Within r2SCAN, Zr6TcBi2 (No. 189) is found to have a density of 8.65 g/cm³, an energy above competing phases of -2 meV/atom, a cohesive energy of 5.38 eV/atom and a states at Fermi level of 0.78 per eV per atom.

TaReTcSb (No. 129) was studied in r2SCAN+rVV10, where its density equals 15.04 g/cm³, its energy above competing phases equals 219 meV/atom, its cohesive energy equals 6.44 eV/atom and its states at Fermi level equals 0.11 per eV per atom.

NaPb2Sn (P4/mmm) was studied in r2SCAN+rVV10, where its density equals 8.33 g/cm³, its energy above competing phases equals 26 meV/atom, its cohesive energy equals 2.83 eV/atom and its states at Fermi level equals 0.53 per eV per atom.

Within r2SCAN+rVV10, Tl2SnO3 (Pnma) is found to have a density of 9.38 g/cm³, an energy above competing phases of -29 meV/atom and a cohesive energy of 4.13 eV/atom.